DFT results

Arsenic at an interstitial site in α-GaN (in the q = +3 charge state) was studied in HSE06 hybrid DFT, where its smallest eigenvalue of the on-site force-constant matrix of As equals 14.4 eV/Å², its on-site force constant of As along the intermediate principal axis equals 20.3 eV/Å² and its maximum principal value of the onsite force-constant tensor Φ_ii of the arsenic atom equals 33.1 eV/Å².